* LaNi4Cu (P-6m2), Ag substituting for Cu, 1 in 6: r2SCAN meta-GGA (remark: doubtful: two programs disagree under PBEsol) total magnetization of the cell 6.39 μ_B